Calculated properties

formula; space group; system; functional; remark; result
TaBiPb2O6; R-3; -; PBE; doubtful; m_h* (harmonic average over directions) 0.505 mₑ
MoLiP2O8; P21/c; -3% uniaxial strain along [100]; PBE; -; "longest O–neighbour distance in the first coordination sphere 1.597 Å; average lateral strain 0.795 %"
VZr2HfN4; Pmm2; -; LDA; doubtful; cell volume per atom 10.8 A^3/atom
Sn3S2Se4; P3m1; +1.5% uniaxial strain along [1-100]; PBE+D3(BJ); -; cell volume per atom 24.7 A^3/atom